RPBE predicts that interstitial B at the metastable form of the coincidence interface of Al-terminated θ-CuAl2(001) with N-terminated WC-type TaN(0001) (one solute atom per 1.08 nm², matched at 3:15 surface cells, rotated by 15°, TaN strained by 0.1% and -3.7%) (remark: not checked against measurements; an idealized interface, with no sites tried inside the TaN; the clean interface may be only metastable; a lower structure may exist) has an interstitial segregation energy from bulk CuAl2 at the lowest-energy segregation site (negative if exothermic) of -0.38 eV.